According to r²SCAN+rVV10, a (01-12) slab of trigonal Cs3H2I (P-3m1) has a surface energy of 0.14 J/m². At the DFT (r2SCAN) level, a (110) slab of monoclinic Ca2BiTaO6 (P2_1) shows a surface energy of 0.96 J/m². At the r²SCAN+rVV10 level, a (213) slab of tetragonal silicon ditelluride (I-42d) (remark: may be polar) shows a surface energy of 0.56 J/m². At the DFT (r2SCAN) level, the (112) surface of MnAg3 (P4/nmm) shows a surface energy of 1.18 J/m². At the DFT (r2SCAN) level, the (001) surface of BaCaSn6 (P4/mmm) shows a surface energy of 0.41 J/m². At the DFT (r2SCAN) level, a (210) slab of cubic Ba2HgTaO6 (Fm-3m) shows a surface energy of 0.83 J/m². At the DFT (r2SCAN) level, the (010) surface of AlAsO4 (P2/c) shows a surface energy of 1.08 J/m². At the r²SCAN+U level, a (01-11) slab of trigonal Sr3LaAgMn2O9 (P321) shows a surface energy of 1.17 J/m². At the DFT (r2SCAN) level, a (201) slab of orthorhombic LaGaSnO5 (Pbam) shows a surface energy of 1.11 J/m². At the r²SCAN+rVV10 level, a (001) slab of orthorhombic HfSnS3 (Pnma) shows a surface energy of 0.23 J/m². According to r²SCAN+rVV10, a (0001) slab of trigonal Sb6Te13 (P-3m1) has a surface energy of 0.17 J/m². At the DFT (r2SCAN) level, a (311) slab of cubic Mg6GeN2Se (Fm-3m) (remark: may be polar) shows a surface energy of 1.37 J/m².